crystal	symmetry	method	result
ordered Hf0.5Ti0.5NiSn	Pm	DFT-r2SCAN	Sn 5s orbital occupancy per atom 1.4; normalized first moment of the occupied Sn 5s projected density of states about the VBM -7.78 eV; Sn 5p orbital occupancy per atom 3.2; normalized first moment of the occupied Sn 5p projected density of states about the VBM -2.69 eV
NaTl3Ce2Se6 (sodium thallium cerium selenide)	C2/m	r²SCAN+rVV10	Tl 6s orbital occupancy per atom 1.9; normalized first moment of the occupied Tl 6s projected density of states about the VBM -4.21 eV; Tl 6p orbital occupancy per atom 1.0; Ce 5d orbital occupancy per atom 2.1; Ce 4f orbital occupancy per atom 1.0; normalized first moment of the occupied Ce 4f projected density of states about the VBM -0.94 eV